Simulation summary

- amorphous SiO₂ surface with an OH density of 4.1 nm⁻², reaction O-H* + HfCpCl3 → O-Hf(C5H5)Cl2* + HCl (HfCpCl3 = trichloro(cyclopentadienyl)hafnium) at a full inhibitor layer of bis(dimethylamino)dimethylsilane (bound by SiMe2(NMe2)2 + H* → SiC4H12N* + C2H7N; 2.1 per nm²), 1.45 nm² periodic slab, gas held at 10 Pa: transition-state theory on r²SCAN+rVV10 (remark: not checked against measurements; one patch of a glass that a learned potential made; the slab has a lower form; with estimated vibrations) log10(net TOF / s⁻¹) at 150 °C, without competing reactions -5.8, log10(net TOF / s⁻¹) at 250 °C, without competing reactions -5.2, log10(net TOF / s⁻¹) at 350 °C, without competing reactions -4.8
- NH₂/NH-terminated amorphous Si₃N₄ (4.3 NH₂/nm², 4.3 NH/nm²), reaction [C11H19O2]* + RuO4 → [C11H19O2]O2RuO2* at a full inhibitor layer of 2,2,6,6-tetramethyl-3,5-heptanedione (enol) (bound by Hthd + NH2* → C11H19O2* + NH3; 1.7 per nm²), 1.16 nm² periodic slab, gas held at 10 Pa: transition-state theory on optB88-vdW//r²SCAN+rVV10 (remark: not checked against measurements; its edge-sharing tetrahedra may be unusually reactive; its electronic state is in doubt; one patch of a glass that a learned potential made; the product can fall back, so it assumes a further step that takes 1 s; the slab has a lower form; with estimated vibrations) log10(net TOF / s⁻¹) at 150 °C, without competing reactions -7.7, log10(net TOF / s⁻¹) at 250 °C, without competing reactions -8.8, log10(net TOF / s⁻¹) at 350 °C, without competing reactions -9.5